Computed values

When pyridine adsorbed on α-cristobalite SiO2(101) with 4.9 single silanols per nm² (coverage 0.61 per nm², intact) is calculated with HSE06-D3//r²SCAN+rVV10 (remark: the same calculation in r2SCAN+rVV10 missed its lab check), the adsorption energy (negative if bound) is -0.93 eV.